DFT results

With HSE06 hybrid DFT, we obtain for Nb replacing Te in Li2SiTeO6 [R3] (1 of 7 replaced) a unit-cell parameter a of 4.898 angstrom, a cell parameter along the c axis of 14.30 angstrom, a mean dopant-site bond length (CN = 6) of 1.966 angstrom and a ΔV_atom/V_atom of 0.234 %.